Simulation summary

Task: estimate the HISS result for NaInZrF6 (space group P312, #149).
Answer: frequency of the lowest Γ-point optical mode (negative values denote imaginary frequencies) 43.53 cm-1